According to PBEsol, AuCuSnTe3 (space group P21/m, No. 11) has a mean distance from the Au site to its 6 nearest neighbours of 2.848 Å. According to HSE06, AuBi3Na2S8Zr (space group C2/m, No. 12) has a mean distance from the Au site to its 6 nearest neighbours of 2.907 Å. At the r2SCAN level, Au2O4Zn (space group Fd-3m, No. 227) (remark: doubtful) shows a mean distance from the Au site to its 6 nearest neighbours of 2.208 Å. At the r2SCAN level, Au2Cr2O7 (space group C2/m, No. 12) shows a mean distance from the Au site to its 6 nearest neighbours of 2.453 Å. At the r2SCAN level, AuF6Rb2Tl (space group Fm-3m, No. 225) (at the lattice parameters of Rb2AgTlF6) (remark: doubtful) shows a mean distance from the Au site to its 6 nearest neighbours of 2.318 Å.